Calculations on interstitial H in amorphous In-Ga-Sn-O with an In:Ga:Sn atomic ratio of 4:1:1 with DD-PBE0 (remark: a learned potential made the glass; not checked against measurements; some of its traps are shallow in r2SCAN, and may ionise in a larger cell) yield a SD of the (+1/-1) CTL over sites of 0.31 eV and a std. dev. of ε(+1/-1) across sites, each charge state taken after any hop to lower energy of 0.29 eV.